DFT results

Task: estimate the HSE06 result for rhombohedral PtSe (space group R3m) (+3% biaxial strain in the (0001) plane).
Answer: density of states within about 0.2 eV of the Fermi level 0.392 states/eV per atom, energy relative to the unstrained cell 18.09 meV/atom and mean in-plane stress, positive in tension 4.673 GPa

Q: What does HSE06 give for L12 TiNi₃ (space group Pm3̄m)?
A: The density of states within about 0.2 eV of the Fermi level is 0.257 states/eV per atom, the mean Fermi velocity is 2.931 10⁵ m/s, the shear modulus (Hill average) is 100.6 GPa, the Young's modulus (Hill average) is 260.5 GPa, the elastic constant C11 is 308.1 GPa and the elastic constant C12 is 163.8 GPa.

Task: estimate the rSCAN result for trigonal MgPd₃Pt₂ (space group P3̄m1) (on the lattice of MgPd3Ag2).
Answer: density of states within about 0.2 eV of the Fermi level 0.863 states/eV per atom

Q: What does LDA (VWN) give for L12 ZrRh3 (space group Pm-3m) (+3.6% biaxial strain in the (111) plane)?
A: The density of states within about 0.2 eV of the Fermi level is 1.009 states/eV per atom and the mean Fermi velocity is 3.926 10⁵ m/s.

Q: What does HSE06 give for tetragonal TaSi₂ (space group P4/nmm)?
A: The density of states within about 0.2 eV of the Fermi level is 0.267 states/eV per atom.

Task: estimate the PBEsol result for tetragonal BaRuN (space group P4₂/mmc).
Answer: density of states within about 0.2 eV of the Fermi level 0.487 states/eV per atom, shear modulus (Hill average) 46.74 GPa, Young's modulus (Hill average) 122.0 GPa, elastic constant C11 313.3 GPa, elastic constant C12 27.96 GPa and elastic constant C13 52.87 GPa

Task: estimate the HSE06 result for tetragonal SrTaIr (space group P4/nmm).
Answer: density of states within about 0.2 eV of the Fermi level 0.548 states/eV per atom

Q: What does WC give for B2 RuAl (space group Pm-3m)?
A: The density of states within about 0.2 eV of the Fermi level is 0.781 states/eV per atom, the mean Fermi velocity is 5.650 10⁵ m/s, the Drude plasma energy (mean over directions) is 7.861 eV and the resistivity times mean free path, ρλ (mean over directions) is 5.535 10⁻¹⁶ Ω m².

Task: estimate the r²SCAN+D3(BJ)-ATM+SOC result for trigonal BaLaZn₂Si₂ (space group P3̄m1).
Answer: density of states within about 0.2 eV of the Fermi level 0.527 states/eV per atom

Q: What does r²SCAN+rVV10 give for cubic FeIr₇ (space group Fm3̄m) (remark: not the ground state)?
A: The density of states within about 0.2 eV of the Fermi level is 0.758 states/eV per atom, the spin polarisation near the Fermi level is 2.74 % and the largest spin moment on one atom is 3.478 μB.

Task: estimate the LDA (VWN) result for tetragonal Co₂AlGe (space group P4/mmm).
Answer: density of states within about 0.2 eV of the Fermi level 0.629 states/eV per atom, mean Fermi velocity 3.182 10⁵ m/s, spin polarisation near the Fermi level -3.11 % and largest spin moment on one atom 0.473 μB

Task: estimate the HSE06 result for D022 NbNi₃ (+2% uniaxial strain along [001], other dimensions held).
Answer: density of states within about 0.2 eV of the Fermi level 0.275 states/eV per atom, mean Fermi velocity 5.950 10⁵ m/s, energy relative to the unstrained cell 4.873 meV/atom and uniaxial stress, positive in tension 6.468 GPa

Q: What does MS-PBEl give for orthorhombic Ca₂NiPtGa (space group Imm2)?
A: The density of states within about 0.2 eV of the Fermi level is 0.474 states/eV per atom.

Task: estimate the LDA result for ZrMoSe3Te (space group P3m1) (at 1 GPa).
Answer: density of states within about 0.2 eV of the Fermi level 0.599 states/eV per atom

Task: estimate the r²SCAN result for orthorhombic TaNb₂Cr₂Mo (space group Cmmm) (+1.2% biaxial strain in the (010) plane).
Answer: density of states within about 0.2 eV of the Fermi level 0.778 states/eV per atom, energy relative to the unstrained cell 4.407 meV/atom and mean in-plane stress, positive in tension 3.666 GPa

Q: What does r²SCAN give for tetragonal SrCuSi (space group P4/nmm) (on the lattice of SrIrSi)?
A: The density of states within about 0.2 eV of the Fermi level is 0.438 states/eV per atom, the Drude plasma energy (mean over directions) is 3.540 eV, the Drude plasma energy (in the basal plane) is 3.993 eV, the Drude plasma energy (along c) is 2.389 eV, the resistivity times mean free path, ρλ (mean over directions) is 21.56 10⁻¹⁶ Ω m² and the resistivity times mean free path, ρλ (in the basal plane) is 17.58 10⁻¹⁶ Ω m².

Task: estimate the BEEF-vdW result for tetragonal YAu₂ (space group I4/mmm).
Answer: density of states within about 0.2 eV of the Fermi level 0.391 states/eV per atom and mean Fermi velocity 6.348 10⁵ m/s

Task: estimate the LDA result for cubic Al₂ScZn (space group F4̄3m) (on the lattice of Mg2ScZn) (remark: doubtful).
Answer: density of states within about 0.2 eV of the Fermi level 0.737 states/eV per atom and mean Fermi velocity 5.837 10⁵ m/s

Q: What does r²SCAN+rVV10 give for tetragonal MgNi₂Al (space group P4/mmm) (+1.5% uniaxial strain along [110])?
A: The density of states within about 0.2 eV of the Fermi level is 0.535 states/eV per atom, the mean Fermi velocity is 4.909 10⁵ m/s, the energy relative to the unstrained cell is 1.292 meV/atom and the uniaxial stress, positive in tension is 2.571 GPa.

Task: estimate the r²SCAN result for tetragonal Co₅Al₄Sn (space group P4/mmm).
Answer: density of states within about 0.2 eV of the Fermi level 0.431 states/eV per atom, shear modulus (Hill average) 104.1 GPa, Young's modulus (Hill average) 264.1 GPa, elastic constant C11 341.9 GPa, elastic constant C12 100.2 GPa and elastic constant C13 132.2 GPa

Q: What does PBEsol+SOC give for YRu2Sb2 (space group I4/mmm)?
A: The density of states within about 0.2 eV of the Fermi level is 0.477 states/eV per atom.

Task: estimate the r²SCAN result for hexagonal Ti₂Nb₃CN₄ (space group P6̄m2).
Answer: density of states within about 0.2 eV of the Fermi level 0.465 states/eV per atom, shear modulus (Hill average) 117.6 GPa, Young's modulus (Hill average) 311.2 GPa, elastic constant C11 550.0 GPa, elastic constant C12 174.9 GPa and elastic constant C13 108.5 GPa

Q: What does SCAN give for cubic BiTe (space group Fm3̄m)?
A: The density of states within about 0.2 eV of the Fermi level is 0.707 states/eV per atom and the mean Fermi velocity is 13.35 10⁵ m/s.

Task: estimate the r²SCAN+D3(BJ) result for rhombohedral MgYPdAg (space group R3m) (on the lattice of MgLaPdAg).
Answer: density of states within about 0.2 eV of the Fermi level 0.591 states/eV per atom and mean Fermi velocity 5.594 10⁵ m/s

Task: estimate the HISS+SOC result for L12 TiPt3 (space group Pm-3m) (at 12 GPa).
Answer: density of states within about 0.2 eV of the Fermi level 0.197 states/eV per atom and mean Fermi velocity 3.642 10⁵ m/s

Q: What does WC give for cubic V₇Cu (space group Im3̄m)?
A: The density of states within about 0.2 eV of the Fermi level is 1.310 states/eV per atom.

Task: estimate the MS2 result for tetragonal LaPdGe₂Si (space group I4mm) (+2% biaxial strain in the (100) plane).
Answer: density of states within about 0.2 eV of the Fermi level 0.254 states/eV per atom

Task: estimate the AM05 result for Au (space group Fm-3m) (+1% uniaxial strain along [110]).
Answer: density of states within about 0.2 eV of the Fermi level 0.283 states/eV per atom, mean Fermi velocity 13.40 10⁵ m/s, Drude plasma energy (mean over directions) 8.962 eV, resistivity times mean free path, ρλ (mean over directions) 8.338 10⁻¹⁶ Ω m², energy relative to the unstrained cell 0.332 meV/atom and uniaxial stress, positive in tension 0.706 GPa
When unstrained Au (Fm-3m) is measured, the plasma energy is 8.6 eV (Drude fit to optical data).

Task: estimate the SOGGA result for tetragonal MoWAl (space group I4mm).
Answer: density of states within about 0.2 eV of the Fermi level 0.768 states/eV per atom, mean Fermi velocity 3.520 10⁵ m/s, Drude plasma energy (mean over directions) 4.776 eV, Drude plasma energy (in the basal plane) 4.298 eV, Drude plasma energy (along c) 5.611 eV and resistivity times mean free path, ρλ (mean over directions) 9.774 10⁻¹⁶ Ω m²

Q: What does AM05 give for tetragonal La₂MgZnN (space group P4/mmm) (at 4.5 GPa)?
A: The density of states within about 0.2 eV of the Fermi level is 0.671 states/eV per atom.

Task: estimate the r²SCAN result for tetragonal Sc₂HfInC (space group P4/mmm).
Answer: density of states within about 0.2 eV of the Fermi level 0.391 states/eV per atom

Q: What does LDA give for tetragonal Hf₅Mg (space group P4/mmm)?
A: The density of states within about 0.2 eV of the Fermi level is 1.061 states/eV per atom.